Computed values

formula & symmetry & system & functional & remark & result & measured \\
\hline
CaSb2TiS6 & R3 & - & PBE & doubtful & hole mass (harmonic mean over directions) 0.599 m_e & - \\
LaB2O4Cl & P-1 & - & r²SCAN & - & hole mass (harmonic mean over directions) 2.352 m_e & - \\
rhombohedral In3AlO6 & #146 & -2.4% biaxial strain in the (10-10) plane & PBE & doubtful & hole mass (harmonic mean over directions) 2.049 m_e & - \\
orthorhombic PbGeSiN4 & #24 & - & RPBE & doubtful & hole mass (harmonic mean over directions) 2.524 m_e & - \\
tetragonal Ag2In2IClBr2 & #99 & - & r²SCAN & - & hole mass (harmonic mean over directions) 0.781 m_e & - \\
monoclinic SnGe7Se8 & #8 & +0.8% biaxial strain in the (001) plane & GLLB-SC & - & hole mass (harmonic mean over directions) 1.351 m_e & - \\
cubic TiGeSi4N8 & #216 & - & PBE & doubtful & hole mass (harmonic mean over directions) 1.217 m_e & - \\
rhombohedral In2O3 & - & +4.5% shear strain between [1-100] and [0001] & PBEsol & doubtful: two programs disagree under PBEsol & hole mass (harmonic mean over directions) 1.552 m_e & - \\
delafossite AgTaN2 & - & -0.5% biaxial strain in the (11-20) plane & PBE & - & hole mass (harmonic mean over directions) 0.334 m_e; energy relative to the unstrained cell 0.945 meV/atom; mean in-plane stress, positive in tension -2.084 GPa & - \\
cubic perovskite PbSnO3 & - & at 9 GPa & BLYP & doubtful & hole mass (harmonic mean over directions) 1.496 m_e & - \\
lonsdaleite (C) & #194 & -0.8% biaxial strain in the (0001) plane & revPBE+D3(BJ) & - & hole mass (harmonic mean over directions) 0.455 m_e; energy relative to the unstrained cell 3.024 meV/atom; mean in-plane stress, positive in tension -11.00 GPa & unstrained C (diamond, Fd-3m): hole mass = 1.1 m_e (300 K) \\
rhombohedral CdZnTe2 & #160 & +1% biaxial strain in the (0001) plane & LDA & - & hole mass (harmonic mean over directions) 0.161 m_e; energy relative to the unstrained cell 1.684 meV/atom; mean in-plane stress, positive in tension 0.869 GPa & - \\